Calculated properties

According to SCAN, NaAg3HfSe4 in P-43m has a CBM effective mass of 0.27 m0.
At the DFT (r2SCAN) level, KSrHgAs in F-43m shows a CBM effective mass of 0.21 m0.
At the vdW-DF2 level, Rb2NaInI4 in P2/m shows a CBM effective mass of 0.56 m0.
At the DFT (PBEsol) level, Cd2SnSiN4 in I-4 shows a CBM effective mass of 0.13 m0.
At the r²SCAN+rVV10 level, Cs2BaZn2Se3S in Cm shows a CBM effective mass of 0.29 m0.
According to vdW-DF2, BaSbO3 in P-1 (remark: doubtful) has a CBM effective mass of 0.28 m0.
At the DFT (r2SCAN) level, Ga2Al2N3P in Cmm2 shows a CBM effective mass of 0.25 m0.
At the DFT-LDA level, YScAs2O8 in I-4m2 shows a CBM effective mass of 0.53 m0.
At the GLLB-SC level, Ba2PtSe in P4/mmm (remark: doubtful) shows a CBM effective mass of 0.38 m0.
According to rVV10, Mg2Zn3O5 in R3m has a CBM effective mass of 0.22 m0.
According to LDA (VWN), Fr2TlScCl6 in Fm-3m has a CBM effective mass of 1.50 m0.
At the DFT (r2SCAN) level, Co2Mn3O8 in P6_3mc (remark: not the ground state; doubtful: the cell isn't fully relaxed) shows a CBM effective mass of 2.30 m0.
According to r²SCAN+D3(BJ), BaAlGaB2O7 in R3 has a CBM effective mass of 0.55 m0.
According to DFT (r2SCAN), AgIrS2 in R-3m has a CBM effective mass of 0.32 m0.
At the DFT-LDA level, CuGaSeS in Cc shows a CBM effective mass of 0.10 m0.
At the vdW-DF2 level, Zn3CdS2Se2 in Cm shows a CBM effective mass of 0.08 m0.